Simulation summary

GaNiSc [P63/mmc, hexagonal] | DFT-r2SCAN | energy of formation: -0.67 eV/atom